Simulation summary

r2SCAN+rVV10 predicts that the reaction Si-Si + H2S → Si-SH + H-Si of one molecule with one Si-Si bond in hydrogenated amorphous silicon carbide (SiC:H) with 42% H (modelled as Si40C44H60) (at one 2.21 Å bond picked for a low transition state, with the attacked Si bonded to 1 H, 2 C and 1 Si, and the leaving Si to 3 C and 1 Si at angles of 88°, 100° and 115° to the bond, with the molecule beside it, before it reacts) (remark: the glass is a bond-switching model) has a d(Si_attacked–Si_leaving) of 2.21 Å, a Si–S distance (attacked atom to the molecule's S) of 3.72 Å, a S–H distance (S from the molecule, H the transferred atom) of 1.34 Å and a Si(leaving)–H(transferred) distance of 4.76 Å.